compound & space group & functional & result \\
\hline
SrSiAs2 & I-42d & hybrid DFT (HSE06) & calculated smallest valence-to-conduction band separation at the same k-point 1.58 eV; bandgap calculated with spin–orbit coupling (SOC) 1.34 eV \\
PtAuZn2 & P4/mmm & DFT (r2SCAN) & interband contribution to ε2 at 3 eV 11; interband contribution to ε2 at 5 eV 6.4 \\